First-principles data

GaN, nitrogen-on-gallium antisite defect (N_Ga), charge -2, spin 1, about C1 symmetry, nucleus: Ga with 4 N at 1.91 to 1.95 Å, 4.51 Å from the atom with the most spin by r2SCAN on HSE06 geometries (remark: the state is in doubt; the ground state is unsure; the isotropic part lacks core polarization; in a test radical the isotropic part was over 25% off the all-electron value) -> isotropic hf interaction constant a of ⁶⁹Ga 8.99 MHz, dipolar hyperfine coupling T(⁶⁹Ga) (A∥ = A_iso + 2T) 0.80 MHz